Q: What does r2SCAN+rVV10 with HSE06 band edges give for the Rb2SnCl6 (110) [Fm-3m]/InP (110) [F-43m] heterointerface?
A: The VBO (Rb2SnCl6 relative to InP) is -2.54 eV and the CBO (Rb2SnCl6 relative to InP) is -0.151 eV.

Task: estimate the r2SCAN+rVV10 with HSE06 band edges result for R-3m LiCoO2(10-14) on Pmc21 AlInN2(100) [wurtzite (11-20)].
Answer: VBO (LiCoO2 relative to AlInN2) -0.526 eV and CBO (LiCoO2 relative to AlInN2) 1.21 eV

Q: What does r2SCAN+rVV10 with HSE06 band edges give for the PbSe (110) [Fm-3m]/HfO2 (100) [P4_2/nmc] heterointerface?
A: The VBO (PbSe relative to HfO2) is 2.98 eV and the CBO (PbSe relative to HfO2) is -3.01 eV.

Q: What does r2SCAN+rVV10 with HSE06 band edges give for the CaS (100) [Fm-3m]/Ca2Si (001) [Pnma] heterointerface?
A: The VBO (CaS relative to Ca2Si) is -2.91 eV and the CBO (CaS relative to Ca2Si) is -0.189 eV.

Task: estimate the r2SCAN+rVV10 with HSE06 band edges result for the RbTmO2 (10-14) [R-3m]/Sr3BiN (110) [Pm-3m] heterointerface (remark: 4f levels left out).
Answer: VBO (RbTmO2 relative to Sr3BiN) -3.54 eV and CBO (RbTmO2 relative to Sr3BiN) 0.849 eV

Task: estimate the r2SCAN+rVV10 with HSE06 band edges result for the SrBi2Ta2O9 (100) [Cmc2_1]/BN (100) [F-43m] heterointerface.
Answer: VBO (SrBi2Ta2O9 relative to BN) -0.752 eV and CBO (SrBi2Ta2O9 relative to BN) -2.81 eV

Task: estimate the r2SCAN+rVV10 with HSE06 band edges result for the InSb (100) [F-43m]/MgSe2 (100) [Pa-3] heterointerface.
Answer: VBO (InSb relative to MgSe2) 1.28 eV and CBO (InSb relative to MgSe2) -1.29 eV

Task: estimate the r2SCAN+rVV10 with HSE06 band edges result for the NbBO4 (100) [I4_1/amd]/HfSe2 (0001) [P-3m1] heterointerface.
Answer: VBO (NbBO4 relative to HfSe2) -2.86 eV and CBO (NbBO4 relative to HfSe2) 0.442 eV

Q: What does r2SCAN+rVV10 with HSE06 band edges give for the Bi4Si3O12 (110) [I-43d]/PtP2 (110) [Pa-3] heterointerface?
A: The VBO (Bi4Si3O12 relative to PtP2) is -1.90 eV and the CBO (Bi4Si3O12 relative to PtP2) is 1.18 eV.

Q: What does r2SCAN+rVV10 with HSE06 band edges give for the RbMnF3 (100) [Pm-3m]/Ge (100) [Fd-3m] heterointerface?
A: The VBO (RbMnF3 relative to Ge) is -2.74 eV and the CBO (RbMnF3 relative to Ge) is 2.08 eV.

Q: What does r2SCAN+rVV10 with HSE06 band edges give for the Gd3BiO3 (001) [C2/m]/MoSe2 (0001) [P6_3/mmc] heterointerface, coincidence cell 2 (remark: 4f levels left out)?
A: The VBO (Gd3BiO3 relative to MoSe2) is 1.75 eV and the CBO (Gd3BiO3 relative to MoSe2) is 0.974 eV.

Task: estimate the r2SCAN+rVV10 with HSE06 band edges result for the Ba3As2O8 (01-12) [R-3m]/RbErS2 (10-14) [R-3m] heterointerface (remark: 4f levels left out).
Answer: VBO (Ba3As2O8 relative to RbErS2) -2.89 eV and CBO (Ba3As2O8 relative to RbErS2) 0.217 eV